Simulation summary

TiF3 (titanium(III) fluoride) (Cmmm, #65) by DFT-HSE06 => computed minimum direct energy gap 2.67 eV
RuSbTe (Pmn21) by DFT-r2SCAN => abs(CQ) for Sb 387 MHz, highest NQR transition frequency for Sb 107 MHz, electric field gradient Vzz at Te -12.3 ×10²¹ V/m², EFG asymmetry (Te) 0.01
Cm3CoAl3Ge2 (P-62m, #189) by DFT-r2SCAN => Drude plasma energy ħΩ_p 2.32 eV, root-mean-square Fermi velocity 3.45 ×10⁵ m/s, ρ0 × λ 36.0 ×10⁻¹⁶ Ω m², lowest Drude plasma frequency 2.14 eV, largest principal plasma frequency 2.40 eV, ρλ along the most favorable axis 35.2 ×10⁻¹⁶ Ω m²
C2H4O2N2 (P21/c, #14) by r2SCAN+rVV10 => NN H–N separation 1.04 angstrom, NN C–H separation 1.10 angstrom, NN C–O separation 1.24 angstrom
Gd2HfN3 (P-3m1, #164) by DFT-r2SCAN => real part of the relative permittivity at 633 nm 0.61, imaginary permittivity ε″ at 633 nm 1.1
La2Rh3Bi2 (I213, #199) by DFT-r2SCAN => imaginary part of the dielectric constant due to interband transitions at 0.5 eV 58, imaginary part of the dielectric constant due to interband transitions at 0.75 eV 43, imaginary part of the dielectric constant due to interband transitions at 1 eV 30, imaginary part of the dielectric constant due to interband transitions at 1.25 eV 21, imaginary part of the dielectric constant due to interband transitions at 1.5 eV 19, imaginary part of the dielectric constant due to interband transitions at 2 eV 14
ThAm2O6 (P-3m1, #164) by DFT-r2SCAN => λ_dip (reflectance) 690 nm, reflectivity at the dip 7 %
HfNb2Mo (P4/mmm, #123) by DFT-r2SCAN => CIE 1976 lightness 81, a* value 2, b* (CIELAB color) 2, chroma C* 3
CuS2 (copper disulfide) (Pa-3, #205) by DFT-r2SCAN => ratio of absorption cross-section to particle volume for a small sphere suspended in water at wavelengths of 400 to 700 nm 11 μm²/μm³, ratio of absorption cross-section to particle volume for a small sphere suspended in water at wavelengths of 700 to 1350 nm 26 μm²/μm³
RhPtZn4 (C2/m) by DFT-r2SCAN => volume per atom 14 Å³/atom
SrTiO3 (R-3c) by DFT-r2SCAN => density 5.11 g/cm^3; vs observed: SrTiO3 (tausonite, cubic perovskite, Pm-3m): density 5.12 g/cm³
Cu2ZnGeSe2S2 (Fmm2, #42) by DFT-r2SCAN => copper 3d occupation number per atom 9.8, centroid of the occupied Cu 3d PDOS (E_VBM = 0) -2.08 eV, zinc 3d occupation number per atom 10, centroid of the occupied Zn 3d PDOS (E_VBM = 0) -7.55 eV, germanium 4s occupation number per atom 1.3, centroid of the occupied Ge 4s PDOS (E_VBM = 0) -10.62 eV
NHS7 (Pnma, #62) by r2SCAN+rVV10 => ⟨q_Bader⟩(N) -1.39 e, ⟨q_Bader⟩(H) 0.45 e, ⟨q_Bader⟩(S) 0.13 e
YScTeO6 (P-31c, #163) by DFT-HSE06 => computed minimum direct energy gap 5.35 eV, computed Eg (with SOC) 5.36 eV, computed smallest direct gap including spin–orbit coupling (SOC) 5.36 eV
MgInSn (I4mm, #107) by DFT-r2SCAN => tin 5p occupation number per atom 2.8, occupied Sn 5p band centre relative to EF -3.04 eV
La2Co2Ga2N (C2/m, #12) by DFT-r2SCAN => electric field gradient Vzz at N 0.84 ×10²¹ V/m², EFG asymmetry (N) 0.91, abs(CQ) for N 0.414 MHz, highest NQR transition frequency for N 0.405 MHz
BaSr2Pd (Pnna, #52) by DFT-r2SCAN => ρλ product along the least favorable axis 106 ×10⁻¹⁶ Ω m²
NbRh2Pt6 (C2/m, #12) by DFT-r2SCAN => Drude plasma energy ħΩ_p 3.82 eV, root-mean-square Fermi velocity 2.82 ×10⁵ m/s, ρ0 × λ 10.9 ×10⁻¹⁶ Ω m², lowest Drude plasma frequency 3.45 eV, largest principal plasma frequency 4.29 eV, ρλ along the most favorable axis 9.07 ×10⁻¹⁶ Ω m²
Na2AgCuBr6 (P1, #1) by DFT-HSE06 => computed minimum direct energy gap 0.56 eV
Zn4MnTe5 (P3m1) by r2SCAN+rVV10 => tellurium 5p occupation number per atom 5.0, centroid of the occupied Te 5p PDOS (E_VBM = 0) -2.58 eV
Ba3PbFe2O9 (P-3m1, #164) by r2SCAN+U => ⟨q_Bader⟩(Ba) 1.59 e, ⟨q_Bader⟩(Pb) 2.12 e, ⟨q_Bader⟩(Fe) 1.95 e, ⟨q_Bader⟩(O) -1.20 e
Zr3Pd2Zn (P4/mmm, #123) by DFT-r2SCAN => volume per atom 18 Å³/atom
ScVSi (Pnma, #62) by DFT-r2SCAN => ρλ product along the least favorable axis 959 ×10⁻¹⁶ Ω m²
Ta2Nb5Mo (I4/mmm, #139) by DFT-r2SCAN => tantalum 5d occupation number per atom 3.9, occupied Ta 5d band centre relative to EF -1.68 eV, niobium 4d occupation number per atom 4.3, occupied Nb 4d band centre relative to EF -1.76 eV, molybdenum 4d occupation number per atom 5.3, occupied Mo 4d band centre relative to EF -1.83 eV